{"compound": "anti-NiAs-type niobium nitride", "system": "Ti incorporated on the Nb sublattice (TiNb), 1 in 18", "method": "OFR2", "remark": "doubtful: it includes the strain energy of another functional's geometry", "substitution energy [eV]": -1.00}
{"compound": "Al₆Fe", "space_group": "Cmcm", "system": "Si incorporated on the Al sublattice (SiAl) (site 1 of 3), 1 in 24", "method": "r²SCAN", "substitution energy [eV]": 0.45}
{"compound": "A15 AuTa₃", "system": "Cu incorporated on the Au sublattice (CuAu), 1 in 8", "method": "PET-OMat-S (machine-learned potential)", "substitution energy [eV]": 0.62}
{"compound": "InMg₂NbRh₄", "space_group": "P4/mmm", "system": "Ni incorporated on the Rh sublattice (NiRh), 1 in 16", "method": "HSE06", "remark": "doubtful: it includes the strain energy of another functional's geometry", "substitution energy [eV]": 1.43}
{"compound": "ordered Cd₀.₂Hg₀.₆Zn₀.₂S", "space_group": "Cm", "system": "Ga incorporated on the Hg sublattice (GaHg) (site 3 of 3), 1 in 9", "method": "LDA", "remark": "doubtful: it includes the strain energy of another functional's geometry", "substitution energy [eV]": -0.74}
{"compound": "GeO₈Zr₃", "space_group": "I4̄2m", "system": "Re incorporated on the Zr sublattice (ReZr) (4-fold site), 1 in 12", "method": "SevenNet-0 (machine-learned potential)", "substitution energy [eV]": 6.78}
{"compound": "ordered Hf₀.₂₅Zr₀.₅Ti₀.₂₅Se₂", "space_group": "P3m1", "system": "Cl incorporated on the Se sublattice (ClSe) (site 7 of 8), 1 in 32", "method": "vdW-DF3-opt2", "substitution energy [eV]": -0.66}
{"compound": "Hf4TiC2N3", "space_group": "Immm", "system": "S substituting for C, 1 in 6", "method": "PBEsol", "substitution energy [eV]": 0.64}